DFT results

formula & space group & method & remark & ΔE_mix vs. I4mm Pb₂SnS₂Te and I4mm Pb₂SnS₂Se [meV/atom] \\
\hline
Pb₄Sn₂S₄TeSe & Amm2 & LDA & doubtful: it includes the strain energy of another functional's geometry & 10.65 \\